Task: estimate the RPBE//rev-vdW-DF2 result for H abstraction from BH3* forming BH2* and H* on Ru(10-15) functionalized with 1.8 acac per nm² (1.69 nm² cell, acac: acetylacetonate) (remark: not checked against measurements).
Answer: energy of reaction with all species adsorbed separately -0.42 eV

Task: estimate the rev-vdW-DF2 result for Ti(cyclo[CCHCHCHCHCH])* dissociation on Si/Ti-terminated Ti5Si3(0001) (yielding Ti* + cyclo[CCHCHCHCHCH]*) (remark: this method puts whole depositions too far uphill; the program warned about an electronic state).
Answer: energy of reaction with all species adsorbed separately 0.35 eV

Task: estimate the ωB97M-V//r2SCAN+rVV10 result for the ligand transfer F* + SOCl2 → Cl* + SOFCl, which hands Cl to a top Mg atom (originally bonded to 5 F) on MgF2 (110) surface (in-plane supercell area: 1.58 nm2) (remark: not checked against measurements; the product has a lower form).
Answer: ΔE_rxn (separated reactants → separated products) 0.96 eV and E_des(product) 1.10 eV

Q: What does RPBE//rev-vdW-DF2 give for HCOOH* dissociation to CHOH* + O* on CH2CHCH2/Rh(211) with 2.8 CH2CHCH2 species/nm² (periodic surface cell of 1.07 square nanometres) (remark: not checked against measurements; the layer rearranges into a higher form than its reference, and a lower one may exist)?
A: The energy of reaction with all species adsorbed separately is 0.63 eV.

Q: What does rev-vdW-DF2 give for N2O* dissociation to NO* + N* on (CH3)3CN/Mo(110) with 2.9 (CH3)3CN species/nm² (periodic surface cell of 1.75 square nanometres) (remark: not checked against measurements; an adsorbed state may be short-lived; it may split as it lands)?
A: The energy of reaction with all species adsorbed separately is -2.59 eV.

Task: estimate the optB88-vdW//rev-vdW-DF2 result for the elementary step SiH2N(C(CH3)(NCH3))(CH3)* → SiH2* + Me-amd* on the (0001) surface of cobalt (Me-amd: N,N'-dimethylacetamidinate) (remark: not checked against measurements).
Answer: energy of reaction with all species adsorbed separately 0.05 eV

Q: What does optB88-vdW//rev-vdW-DF2 give for the reaction Cu(P(CH3)3)(Cp)* → Cu(Cp)* + P(CH3)3* on Al/Cu-terminated θ-CuAl2(101) (remark: this method puts whole depositions too far uphill; a bond is so stretched that an adsorbate may be little more than its pieces)?
A: The energy of reaction with all species adsorbed separately is -0.61 eV.

Task: estimate the RPBE//rev-vdW-DF2 result for the loss of one F atom from adsorbed SiCl2F2 to the Co/Si-terminated CoSi2(110) surface, leaving SiCl2F* and F* (remark: not checked against measurements).
Answer: energy of reaction with all species adsorbed separately -0.17 eV

Q: What does RPBE//r2SCAN+rVV10 give for the reaction TiCl3* → TiCl2* + Cl* (further dissociation; following TiCl4 → TiCl3* + Cl*; the grafted Ti is bonded to four Ta of the surface) on bare Ta(110) (1.23 nm² cell) (remark: not checked against measurements)?
A: The reaction energy is 0.35 eV and the ΔE to the best-site product found is -0.04 eV.

Q: What does RPBE//rev-vdW-DF2 give for the reaction Si2H6* → SiH3SiH2* + H* on Si-terminated tetragonal MoSi2(112) precovered with 6.5 Br per nm² (1.24 nm² cell) (remark: not checked against measurements; the surface itself rearranges; the layer rearranges into a higher form than its reference, and a lower one may exist; the layer has a lower arrangement that the search missed)?
A: The energy of reaction with all species adsorbed separately is 0.62 eV.

Task: estimate the RPBE//r2SCAN+rVV10 result for the etch step (*N)2(*NH)GaBr → the surface without it + GaBr(g) (GaBr leaving; once the site has reacted with 1 HBr) on bare GaN(10-10) (0.99 nm² cell) (remark: not checked against measurements).
Answer: ΔE_r (final state: separated products) 4.88 eV and E_des of the gaseous product 2.21 eV

Task: estimate the rev-vdW-DF2 result for the elementary step CH3N(C)CH2CH(CH3)O* + * → CH3N(C)CH2C(CH3)O* + H* on Ni(111) (remark: not checked against measurements).
Answer: energy of reaction with all species adsorbed separately 0.34 eV

Task: estimate the rev-vdW-DF2//r2SCAN+rVV10 result for the etch step (*Ge)2GeBr2 + Br(g) → (*Ge)GeBr3 + *Ge• (Br• breaking the Ge-Ge back bond; once the site has reacted with 1 HBr) on Ge(111), with one H on each top Ge atom (1.25 nm² cell) (remark: not checked against measurements; its electronic state is in doubt; without the halogen atom's spin-orbit coupling).
Answer: reaction energy from the separated reactants to the product -1.56 eV

Q: What does r2SCAN on r2SCAN+rVV10 geometries give for the reaction P-O + HCl → P-Cl + H-O of one molecule with one P-O bond in Si28B6P4O75 model of BPSG with three B and two P for every 14 Si (single representative site, bond length 1.56 Å, bond angle 138° at the leaving O, nearest neighbors 4 O for the attacked P and 1 P and 1 Si for the leaving O) (remark: the same calculation in r2SCAN+rVV10 missed its lab check on reaction energies; the glass is a bond-switching model)?
A: The ΔE_rxn (vs. free molecule + empty glass, negative = favourable) is 0.86 eV.

Q: What does rev-vdW-DF2 give for CH3Cl* → CH3* + Cl* on the Al-terminated NiAl(100) surface (remark: not checked against measurements)?
A: The energy of reaction with all species adsorbed separately is -2.64 eV.

Q: What does PBE0-D3(BJ) on r2SCAN+rVV10 geometries give for the reaction Si-CH3 + CH3OH → Si-OCH3 + CH4 of one molecule with one Si-CH3 bond in OSG (SiCOH) with one methyl group per three Si atoms (modeled as Si30C10O55H30) (one bond selected for low E_TS, r = 1.83 Å, θ(Si–C–X) = 108°/112°/113°, nearest neighbors of attacked Si: 3 O and 1 C, of leaving C: 3 H and 1 Si) (remark: the same calculation in r2SCAN+rVV10 missed its lab check on reaction energies; the glass is a bond-switching model)?
A: The reaction energy (relative to the gas-phase molecule and pristine glass, by-product in the gas phase, negative if exothermic) is -1.19 eV.